formula & space group & theory & remark & ΔH$_{f}$ [eV atom⁻¹] \\
\hline
N$_{3}$Zr$_{4}$ & I4/mmm & DFT-LDA & doubtful: it includes the strain energy of another functional's geometry & -1.89 \\
Al$_{3}$Ga$_{2}$P$_{5}$ & R3m & PET-OMat-S+D3(BJ) (machine-learned potential) & - & -0.51 \\
Ge$_{2}$S$_{3}$Se & Pm & OFR2 & doubtful: it includes the strain energy of another functional's geometry & -0.26 \\
AuCo$_{2}$Fe$_{2}$Ti & Imm2 & r²SCAN & doubtful & -0.19 \\
AgBHg$_{2}$SSe$_{3}$ & Pmn2$_{1}$ & PBEsol+D3(BJ) & doubtful: it includes the strain energy of another functional's geometry & -0.15 \\
PtV$_{4}$ & C2/m & MACE-MPA-0 (machine-learned potential) & - & -0.27 \\
As2STeSe & P2/m, no. 10 & r²SCAN & doubtful: it includes the strain energy of another functional's geometry & -0.06 \\
CuNiSr$_{2}$ & R3m & optB88-vdW & - & -0.12 \\
Au$_{3}$O$_{6}$ScY$_{2}$ & C2/m & r²SCAN & - & -2.44 \\
CdInIrRh & F-43m & r²SCAN & - & -0.19 \\
Br$_{4}$OTlW & C2/m & rVV10 & - & -1.19 \\
CdHgSnSiBi4 & I-4 & r²SCAN & - & 0.16 \\